Computed values

harmonic transition-state theory on rev-vdW-DF2 predicts that H elimination from cyclo[CH2CH2CH2CH2CH2CH2CH2CH2]* to give cyclo[CH2CH2CH2CH2CH2CH2CH2CH]* + H* on the Si-terminated (011) face of PtSi (b < a < c) (remark: this method missed its lab check on barriers) has a log10 kf(200 °C) in s⁻¹ of 0.9, a log10 kf(300 °C) in s⁻¹ of 2.9, a log10 kf(400 °C) in s⁻¹ of 4.3, a log10 of the site-normalized backward rate constant in s⁻¹ at unit coverages, 300 °C of -5.4 and a reactive sticking coefficient at 300 °C (log10) of -8.8. harmonic transition-state theory on rev-vdW-DF2 gives the dissociation of adsorbed HF into adsorbed F and H on the Ni-terminated δ-Ni2Si(100) surface (lattice parameters b < a < c) (remark: this method missed its lab check on barriers) a log10 kf(200 °C) in s⁻¹ of 8.0, a log10 kf(300 °C) in s⁻¹ of 8.6, a log10 kf(400 °C) in s⁻¹ of 9.1, a log10 of the site-normalized backward rate constant in s⁻¹ at unit coverages, 300 °C of 1.9 and a reactive sticking coefficient at 300 °C (log10) of -3.3. harmonic transition-state theory on r2SCAN+rVV10//rev-vdW-DF2 predicts that the reaction Ni(tmeda)(C2H5)Cl* + H* → Ni(tmeda)Cl* + C2H6* on Al/Ni-terminated NiAl(110) (tmeda: tetramethylethylenediamine) (remark: the same calculation in rev-vdW-DF2 missed its lab check on barriers; further bonds break past the saddle) has a log₁₀(k1/s⁻¹), forward step, per site with θ = 1 for each adsorbed reactant, T = 200 °C of 5.8, a log₁₀(k1/s⁻¹), forward step, per site with θ = 1 for each adsorbed reactant, T = 300 °C of 7.2, a log₁₀(k1/s⁻¹), forward step, per site with θ = 1 for each adsorbed reactant, T = 400 °C of 8.1 and a log10 of the site-normalized backward rate constant in s⁻¹ at unit coverages, 300 °C of -5.8. harmonic transition-state theory on rev-vdW-DF2 predicts that the reaction Ti(CH3)(Cp)* → Ti(CH3)* + (Cp)* on Si-terminated C49-TiSi2(021) (axes a < c < b) (remark: this method missed its lab check on barriers; a much lower path may exist; DFT didn't follow the whole path) has a log10 kf(200 °C) in s⁻¹ of -3.0, a log10 kf(300 °C) in s⁻¹ of -0.1, a log10 kf(400 °C) in s⁻¹ of 2.0 and a log10 of the site-normalized backward rate constant in s⁻¹ at unit coverages, 300 °C of 8.5. harmonic transition-state theory on r2SCAN+rVV10//rev-vdW-DF2 gives the reaction MoO2Br2* + SiH3* → MoO2Br* + SiH3Br* on Si-terminated tetragonal MoSi2(112) (remark: the same calculation in rev-vdW-DF2 missed its lab check on barriers) a log₁₀(k1/s⁻¹), forward step, per site with θ = 1 for each adsorbed reactant, T = 200 °C of 0.2, a log₁₀(k1/s⁻¹), forward step, per site with θ = 1 for each adsorbed reactant, T = 300 °C of 2.3 and a log₁₀(k1/s⁻¹), forward step, per site with θ = 1 for each adsorbed reactant, T = 400 °C of 3.7. harmonic transition-state theory on r2SCAN+rVV10//rev-vdW-DF2 predicts that the H-transfer step from adsorbed CH3N(CH)CH2 to the Mo(110) surface, CH3N(CH)CH2* → CH3N(CH)CH* + H* (remark: the same calculation in rev-vdW-DF2 missed its lab check on barriers) has a log10 kf(200 °C) in s⁻¹ of 8.9, a log10 kf(300 °C) in s⁻¹ of 9.7, a log10 kf(400 °C) in s⁻¹ of 10.2 and a log10 of the site-normalized backward rate constant in s⁻¹ at unit coverages, 300 °C of 5.2. harmonic transition-state theory on r2SCAN+rVV10//rev-vdW-DF2 gives the reaction WH2Cp2* → WH2(cyclo[CCHCHCHCH])(Cp)* + H* on W(110) (remark: the same calculation in rev-vdW-DF2 missed its lab check on barriers; it probably has a faster way to split) a log10 kf(200 °C) in s⁻¹ of 6.0, a log10 kf(300 °C) in s⁻¹ of 7.3, a log10 kf(400 °C) in s⁻¹ of 8.3, a log10 of the site-normalized backward rate constant in s⁻¹ at unit coverages, 300 °C of -1.4 and a reactive sticking coefficient at 300 °C (log10) of 0.0. harmonic transition-state theory on rev-vdW-DF2 predicts that the reaction CH3Cl* → CH3* + Cl* on Ni/Si-terminated NiSi(010) (axes b < a < c) (remark: this method missed its lab check on barriers) has a log10 kf(200 °C) in s⁻¹ of 6.9, a log10 kf(300 °C) in s⁻¹ of 8.1, a log10 kf(400 °C) in s⁻¹ of 9.0, a log10 of the site-normalized backward rate constant in s⁻¹ at unit coverages, 300 °C of -9.1 and a reactive sticking coefficient at 300 °C (log10) of -3.8. harmonic transition-state theory on optB88-vdW//rev-vdW-DF2 gives breakdown of Co(CO)(NO) already adsorbed on Co/Si-terminated CoSi2(110) into Co(CO)* and NO* (remark: the same calculation in rev-vdW-DF2 missed its lab check on barriers) a log10 kf(200 °C) in s⁻¹ of 11.4, a log10 kf(300 °C) in s⁻¹ of 11.6, a log10 kf(400 °C) in s⁻¹ of 11.8 and a log10 of the site-normalized backward rate constant in s⁻¹ at unit coverages, 300 °C of 3.7. harmonic transition-state theory on r2SCAN+rVV10//rev-vdW-DF2 gives the NH3* + F* → NH2* + HF* step on the (111) surface of Cu (remark: the same calculation in rev-vdW-DF2 missed its lab check on barriers) a log₁₀(k1/s⁻¹), forward step, per site with θ = 1 for each adsorbed reactant, T = 200 °C of 3.8, a log₁₀(k1/s⁻¹), forward step, per site with θ = 1 for each adsorbed reactant, T = 300 °C of 5.2, a log₁₀(k1/s⁻¹), forward step, per site with θ = 1 for each adsorbed reactant, T = 400 °C of 6.2 and a log10 of the site-normalized backward rate constant in s⁻¹ at unit coverages, 300 °C of 12.3. harmonic transition-state theory on rev-vdW-DF2 gives the reaction Ru(EtCp)(dmpd)* + O* → Ru(CH3C(CH2)CHC(CH2)CH2)(EtCp)* + OH* on Ru(10-15) (dmpd: 2,4-dimethylpentadienyl) (remark: this method missed its lab check on barriers; the barrier may be too low, as DFT didn't follow the whole path; the barrier may be far too high, as the path may not begin at the reactant's lowest pose) a log₁₀(k1/s⁻¹), forward step, per site with θ = 1 for each adsorbed reactant, T = 200 °C of -7.8, a log₁₀(k1/s⁻¹), forward step, per site with θ = 1 for each adsorbed reactant, T = 300 °C of -4.4, a log₁₀(k1/s⁻¹), forward step, per site with θ = 1 for each adsorbed reactant, T = 400 °C of -2.0 and a log10 of the site-normalized backward rate constant in s⁻¹ at unit coverages, 300 °C of -13.4. harmonic transition-state theory on rev-vdW-DF2 predicts that the reaction acac* + HI* → Hacac* + I* on Ir(111) (Hacac: acetylacetone (enol), acac: acetylacetonate) (remark: this method missed its lab check on barriers; the path may rise further; only an estimate, as no saddle converged) has a log₁₀(k1/s⁻¹), forward step, per site with θ = 1 for each adsorbed reactant, T = 200 °C of 5.9, a log₁₀(k1/s⁻¹), forward step, per site with θ = 1 for each adsorbed reactant, T = 300 °C of 7.1, a log₁₀(k1/s⁻¹), forward step, per site with θ = 1 for each adsorbed reactant, T = 400 °C of 7.9 and a log10 of the site-normalized backward rate constant in s⁻¹ at unit coverages, 300 °C of -5.5. harmonic transition-state theory on RPBE//rev-vdW-DF2 gives the reaction C2H5* → CH3CH* + H* on Si-terminated NbSi2(10-12) a log10 kf(200 °C) in s⁻¹ of 4.9, a log10 kf(300 °C) in s⁻¹ of 6.3, a log10 kf(400 °C) in s⁻¹ of 7.3 and a log10 of the site-normalized backward rate constant in s⁻¹ at unit coverages, 300 °C of 8.2. harmonic transition-state theory on optB88-vdW//rev-vdW-DF2 predicts that SiF2CH3* → CH3* + SiF2* on Si-terminated IrSi(011) (lattice parameters b < a < c) (remark: the same calculation in rev-vdW-DF2 missed its lab check on barriers) has a log10 kf(200 °C) in s⁻¹ of 5.5, a log10 kf(300 °C) in s⁻¹ of 6.8, a log10 kf(400 °C) in s⁻¹ of 7.7 and a log10 of the site-normalized backward rate constant in s⁻¹ at unit coverages, 300 °C of 2.0. harmonic transition-state theory on optB88-vdW//rev-vdW-DF2 predicts that the reaction TiI* + H* → Ti* + HI* on Al-terminated γ-TiAl(110) (remark: the same calculation in rev-vdW-DF2 missed its lab check on barriers; no saddle was found on the path) has a log₁₀(k1/s⁻¹), forward step, per site with θ = 1 for each adsorbed reactant, T = 200 °C of -13.4, a log₁₀(k1/s⁻¹), forward step, per site with θ = 1 for each adsorbed reactant, T = 300 °C of -8.5 and a log₁₀(k1/s⁻¹), forward step, per site with θ = 1 for each adsorbed reactant, T = 400 °C of -5.1. harmonic transition-state theory on optB88-vdW//rev-vdW-DF2 predicts that the reaction SiH2SiH2* → 2 SiH2* on Si-terminated tetragonal WSi2(112) (remark: the same calculation in rev-vdW-DF2 missed its lab check on barriers) has a log10 kf(200 °C) in s⁻¹ of 3.2, a log10 kf(300 °C) in s⁻¹ of 4.9, a log10 kf(400 °C) in s⁻¹ of 6.1 and a log10 of the site-normalized backward rate constant in s⁻¹ at unit coverages, 300 °C of 4.9. harmonic transition-state theory on optB88-vdW//rev-vdW-DF2 predicts that the reaction SiHCH3* → SiCH3* + H* on Si-terminated ZrSi2(021) (axes c < a < b) (remark: the same calculation in rev-vdW-DF2 missed its lab check on barriers) has a log10 kf(200 °C) in s⁻¹ of 10.6, a log10 kf(300 °C) in s⁻¹ of 11.1, a log10 kf(400 °C) in s⁻¹ of 11.4 and a log10 of the site-normalized backward rate constant in s⁻¹ at unit coverages, 300 °C of 7.3. harmonic transition-state theory on RPBE//rev-vdW-DF2 predicts that the reaction AlHF2* → AlHF* + F* on Al-terminated Al3Ta(110) has a log10 kf(200 °C) in s⁻¹ of 6.1, a log10 kf(300 °C) in s⁻¹ of 7.3, a log10 kf(400 °C) in s⁻¹ of 8.2, a log10 of the site-normalized backward rate constant in s⁻¹ at unit coverages, 300 °C of 12.9 and a reactive sticking coefficient at 300 °C (log10) of 0.0. harmonic transition-state theory on rev-vdW-DF2 predicts that the reaction SiH3OC(CH3)(CHC(CH3)(O))* → SiH2OC(CH3)(CHC(CH3)(O))* + H* on Sc/Si-terminated ScSi(010) (axes c < a < b) (remark: this method missed its lab check on barriers; the program warned about an electronic state; a lower, chelated state may have been missed; it probably has a faster way to split) has a log10 kf(200 °C) in s⁻¹ of 9.3, a log10 kf(300 °C) in s⁻¹ of 10.0 and a log10 kf(400 °C) in s⁻¹ of 10.5. harmonic transition-state theory on optB88-vdW//rev-vdW-DF2 gives the reaction Ta((CH3)3CN)(N(CH3)2)2* → Ta(N(CH3)2)2* + (CH3)3CN* on Si-terminated TaSi2(10-12) (remark: the same calculation in rev-vdW-DF2 missed its lab check on barriers) a log10 kf(200 °C) in s⁻¹ of -1.5, a log10 kf(300 °C) in s⁻¹ of 1.0, a log10 kf(400 °C) in s⁻¹ of 2.8 and a log10 of the site-normalized backward rate constant in s⁻¹ at unit coverages, 300 °C of -1.6. harmonic transition-state theory on optB88-vdW//rev-vdW-DF2 predicts that the reaction Al(CH3CH(CH2)CH3)(EtCp)* → Al(CH3CH(CH2)CH3)* + (EtCp)* on Al/Ir-terminated IrAl(110) (remark: the same calculation in rev-vdW-DF2 missed its lab check on barriers) has a log10 kf(200 °C) in s⁻¹ of 11.2, a log10 kf(300 °C) in s⁻¹ of 11.6, a log10 kf(400 °C) in s⁻¹ of 11.9 and a log10 of the site-normalized backward rate constant in s⁻¹ at unit coverages, 300 °C of 9.7. harmonic transition-state theory on optB88-vdW//rev-vdW-DF2 gives the reaction Rh(C2H4)2(acac)* + H* → Rh(C2H4)2* + Hacac* on Rh(211) (Hacac: acetylacetone (enol), acac: acetylacetonate) (remark: the same calculation in rev-vdW-DF2 missed its lab check on barriers; only an estimate, as no saddle converged) a log₁₀(k1/s⁻¹), forward step, per site with θ = 1 for each adsorbed reactant, T = 200 °C of 0.4, a log₁₀(k1/s⁻¹), forward step, per site with θ = 1 for each adsorbed reactant, T = 300 °C of 2.8 and a log₁₀(k1/s⁻¹), forward step, per site with θ = 1 for each adsorbed reactant, T = 400 °C of 4.6. harmonic transition-state theory on rev-vdW-DF2 gives SiICH3* → CH3* + SiI* on TiSi(210) (Si-term., b < c < a) (remark: this method missed its lab check on barriers) a log10 kf(200 °C) in s⁻¹ of 0.9, a log10 kf(300 °C) in s⁻¹ of 3.0, a log10 kf(400 °C) in s⁻¹ of 4.5 and a log10 of the site-normalized backward rate constant in s⁻¹ at unit coverages, 300 °C of 8.5. harmonic transition-state theory on RPBE//rev-vdW-DF2 gives the reaction CoCl2* + Si(CH3)3* → CoCl* + SiCl(CH3)3* on Co(0001) (remark: the saddle is only one stage's, and another may be higher; DFT didn't follow the whole path) a log₁₀(k1/s⁻¹), forward step, per site with θ = 1 for each adsorbed reactant, T = 200 °C of -3.1, a log₁₀(k1/s⁻¹), forward step, per site with θ = 1 for each adsorbed reactant, T = 300 °C of -0.5, a log₁₀(k1/s⁻¹), forward step, per site with θ = 1 for each adsorbed reactant, T = 400 °C of 1.4 and a log10 of the site-normalized backward rate constant in s⁻¹ at unit coverages, 300 °C of -0.2.